DFT results

r²SCAN+rVV10 run on monoclinic ordered WSe₁.₅S₀.₅ (space group No. 8) finished: hole mass (harmonic mean over directions) = 0.808 m_e
AM05+U run on trigonal Zn₂Hg₂S₃Se (space group No. 156) finished: hole mass (harmonic mean over directions) = 0.192 m_e
DFT (PBEsol) run on bronze-phase titanium dioxide, +3% biaxial strain in the (001) plane (remark: doubtful) finished: hole mass (harmonic mean over directions) = 4.342 m_e; vs experiment: unstrained TiO2 (anatase, I41/amd): hole mass = 0.8 m_e (298 K)
DFT-LDA run on trigonal Na₂As₂SnS₆ (space group No. 147) finished: hole mass (harmonic mean over directions) = 1.056 m_e
mBJ run on monoclinic PbCu₂O₂ (space group No. 15) (remark: doubtful) finished: hole mass (harmonic mean over directions) = 2.236 m_e
DFT (PBEsol) run on rhombohedral Al₂BiScO₆ (space group No. 146) finished: hole mass (harmonic mean over directions) = 1.727 m_e
GFN1-xTB (tight binding) run on hexagonal AlB₅N₆ (space group No. 189), at 0.5 GPa finished: hole mass (harmonic mean over directions) = 1.426 m_e
DFT (PBEsol) run on InAl2N3 (space group Cmc21) finished: hole mass (harmonic mean over directions) = 0.563 m_e
DFT (PBE) run on α-zinc orthovanadate, +1.6% biaxial strain in the (100) plane (remark: doubtful) finished: hole mass (harmonic mean over directions) = 1.553 m_e
GLLB-SC run on Mg5HgSTe5 (space group Cm) (remark: doubtful) finished: hole mass (harmonic mean over directions) = 1.911 m_e
DFT (PBEsol) run on ordered InSe₀.₅S₀.₅, two-dimensional crystal, +3% biaxial strain in its plane (remark: doubtful) finished: hole mass (harmonic mean over directions) = 2.839 m_e
DFT-LDA run on monoclinic Ge₄SSe₂Te (space group No. 6), +3.38% shear strain between [100] and [010] finished: hole mass (harmonic mean over directions) = 0.500 m_e
PBE+D3 run on hexagonal ordered Sr₀.₅Ca₀.₅O (space group No. 187), +2% uniaxial strain along [1-100], other dimensions held finished: hole mass (harmonic mean over directions) = 0.798 m_e, energy relative to the unstrained cell = 3.139 meV/atom, uniaxial stress, positive in tension = 3.164 GPa
DFT (PBEsol) run on tetragonal AlScLa₂O₆ (space group No. 87), +1% biaxial strain in the (100) plane finished: hole mass (harmonic mean over directions) = 1.002 m_e, energy relative to the unstrained cell = 2.528 meV/atom, mean in-plane stress, positive in tension = 3.599 GPa
GLLB-SC run on triclinic Al₃Ga₃AsP₅ (space group No. 1), at 2 GPa finished: hole mass (harmonic mean over directions) = 0.303 m_e
DFT (PBEsol) run on Pb6SiO8 (space group P63mc), on the lattice of Sn6SiO8 finished: hole mass (harmonic mean over directions) = 1.746 m_e